First-principles data

* Zr3CSb (Cmcm): r2SCAN bare Drude plasma energy 3.11 eV, minimum Drude plasma frequency over polarization directions 2.29 eV, lowest plasmon frequency 17.84 eV, solar-weighted absorptance of an optically thick sample 49 %, luminous transmittance of a 10 nm thick film 31 %, hyperbolic spectral bandwidth Δ(ħω) 0.00 eV
* ZnFe5Ti4 (#123): r2SCAN bare Drude plasma energy 4.41 eV, minimum Drude plasma frequency over polarization directions 4.24 eV, lowest plasmon frequency 15.31 eV, solar-weighted absorptance of an optically thick sample 42 %, luminous transmittance of a 10 nm thick film 25 %, hyperbolic spectral bandwidth Δ(ħω) 0.00 eV
* V5Ge2As (I4/mcm): r2SCAN bare Drude plasma energy 3.72 eV, minimum Drude plasma frequency over polarization directions 3.48 eV, lowest plasmon frequency 20.65 eV, solar-weighted absorptance of an optically thick sample 42 %, luminous transmittance of a 10 nm thick film 22 %, hyperbolic spectral bandwidth Δ(ħω) 0.00 eV
* Ti4ZnC2Bi (P-6m2): r2SCAN bare Drude plasma energy 3.80 eV, minimum Drude plasma frequency over polarization directions 1.96 eV, lowest plasmon frequency 15.52 eV, plasmonic quality factor −ε1/ε2 at 633 nm 0.07, solar-weighted absorptance of an optically thick sample 42 %, luminous transmittance of a 10 nm thick film 29 %
* Rh3ScSi7 (#167): r2SCAN bare Drude plasma energy 1.74 eV, minimum Drude plasma frequency over polarization directions 1.19 eV, lowest plasmon frequency 20.55 eV, solar-weighted absorptance of an optically thick sample 50 %, luminous transmittance of a 10 nm thick film 20 %, hyperbolic spectral bandwidth Δ(ħω) 0.00 eV
* BiSnIn4 (#59): r2SCAN bare Drude plasma energy 6.41 eV, minimum Drude plasma frequency over polarization directions 6.12 eV, lowest plasmon frequency 11.69 eV, plasmonic quality factor −ε1/ε2 at 633 nm 1.5, solar-weighted absorptance of an optically thick sample 16 %, luminous transmittance of a 10 nm thick film 13 %
* La2PdAu (Pmc21): r2SCAN bare Drude plasma energy 2.94 eV, minimum Drude plasma frequency over polarization directions 2.75 eV, lowest plasmon frequency 11.14 eV, plasmonic quality factor −ε1/ε2 at 633 nm 0.14, solar-weighted absorptance of an optically thick sample 43 %, luminous transmittance of a 10 nm thick film 33 %
* Ga2Zn2Ag7 (#44): r2SCAN bare Drude plasma energy 6.77 eV, minimum Drude plasma frequency over polarization directions 6.31 eV, plasmonic quality factor −ε1/ε2 at 633 nm 1.4, solar-weighted absorptance of an optically thick sample 23 %, luminous transmittance of a 10 nm thick film 30 %, hyperbolic spectral bandwidth Δ(ħω) 0.00 eV
* Cu2RhMg3Y3 (#189): r2SCAN bare Drude plasma energy 3.39 eV, minimum Drude plasma frequency over polarization directions 2.73 eV, lowest plasmon frequency 11.98 eV, plasmonic quality factor −ε1/ε2 at 633 nm 0.58, solar-weighted absorptance of an optically thick sample 36 %, luminous transmittance of a 10 nm thick film 38 %
* Zn2Ir4ZrMg (#123): r2SCAN bare Drude plasma energy 5.72 eV, lowest plasmon frequency 15.49 eV, solar-weighted absorptance of an optically thick sample 43 %, luminous transmittance of a 10 nm thick film 19 %, hyperbolic spectral bandwidth Δ(ħω) 0.00 eV, avg. Im ε_inter for λ from 800 to 2500 nm 21
* Ca3Ir (Cmcm): r2SCAN+rVV10 bare Drude plasma energy 3.13 eV, minimum Drude plasma frequency over polarization directions 2.87 eV, lowest plasmon frequency 9.85 eV, plasmonic quality factor −ε1/ε2 at 633 nm 0.08, solar-weighted absorptance of an optically thick sample 46 %, luminous transmittance of a 10 nm thick film 35 %
* SnIrNiZr (#216): r2SCAN bare Drude plasma energy 3.80 eV, lowest plasmon frequency 15.65 eV, solar-weighted absorptance of an optically thick sample 52 %, luminous transmittance of a 10 nm thick film 26 %, avg. Im ε_inter for λ from 800 to 2500 nm 17
* Sr2In3 (Cmce): r2SCAN bare Drude plasma energy 3.30 eV, minimum Drude plasma frequency over polarization directions 2.09 eV, lowest plasmon frequency 10.27 eV, plasmonic quality factor −ε1/ε2 at 633 nm 0.28, solar-weighted absorptance of an optically thick sample 39 %, luminous transmittance of a 10 nm thick film 29 %
* MgNiCu2 (I4/mmm): r2SCAN bare Drude plasma energy 6.42 eV, minimum Drude plasma frequency over polarization directions 6.20 eV, lowest plasmon frequency 10.79 eV, plasmonic quality factor −ε1/ε2 at 633 nm 0.39, solar-weighted absorptance of an optically thick sample 31 %, luminous transmittance of a 10 nm thick film 26 %
* Cu9Mg2Y (#194): r2SCAN bare Drude plasma energy 4.67 eV, minimum Drude plasma frequency over polarization directions 3.72 eV, plasmonic quality factor −ε1/ε2 at 633 nm 1.6, solar-weighted absorptance of an optically thick sample 22 %, luminous transmittance of a 10 nm thick film 38 %, avg. Im ε_inter for λ from 800 to 2500 nm 51
* PtBaGe2Si (#107): r2SCAN bare Drude plasma energy 4.90 eV, minimum Drude plasma frequency over polarization directions 4.31 eV, lowest plasmon frequency 12.97 eV, solar-weighted absorptance of an optically thick sample 44 %, luminous transmittance of a 10 nm thick film 30 %, hyperbolic spectral bandwidth Δ(ħω) 0.00 eV